LAK ΔSCF on r2SCAN geometries predicts that a Ga atom (neighbours O at 1.82, 1.86 and 2.01 Å; H at 1.52 Å; nearest metal Ga at 2.97 Å; 1.52 Å from the defect) at interstitial H (charge -1; as H on metal; nearest metals Ga at 1.5 Å, Ga at 2.2 Å, Ga at 2.6 Å, Ga at 3.2 Å and Ga at 3.3 Å) in indium gallium oxide (amorphous, 1 In per 5 Ga) (remark: not checked against measurements; a learned potential made the glass; usually not the lowest form at this charge; without the cell's charged background, about 0.2 eV higher per unit of positive charge) has a Ga 2p chemical shift in binding energy, referenced to the average of all Ga sites in the defect-free film of -0.55 eV.
LAK ΔSCF on r2SCAN geometries predicts that a Ga atom (with a share of the trapped electrons; neighbours O at 1.96, 2.01 and 2.03 Å; nearest metal Ga at 3.11 Å; 1.55 Å from the defect) at an O vacancy (charge 0; the missing O was bonded to 1 In and 3 Ga; nearest metals Ga at 1.5 Å, Ga at 2.0 Å, Ga at 2.4 Å, In at 2.5 Å and Ga at 3.2 Å) in amorphous 1:4:1 indium-gallium-zinc oxide (remark: not checked against measurements; a learned potential made the glass) has a Ga 2p chemical shift in binding energy, referenced to the average of all Ga sites in the defect-free film of -0.73 eV.
LAK ΔSCF on r2SCAN geometries gives a Ga atom (neighbours O at 1.80, 1.81, 1.84 and 1.89 Å; nearest metal Ga at 3.13 Å; 2.36 Å from the defect) at interstitial H (charge +1; as a hydroxyl; nearest metals Ga at 2.4 Å, Zn at 2.5 Å, Zn at 2.5 Å, Ga at 2.6 Å and Ga at 2.8 Å) in gallium zinc oxide (amorphous, 5 Ga per 1 Zn) (remark: not checked against measurements; a learned potential made the glass; without the cell's charged background, about 0.2 eV higher per unit of positive charge) a Ga 2p chemical shift in binding energy, referenced to the average of all Ga sites in the defect-free film of -0.19 eV.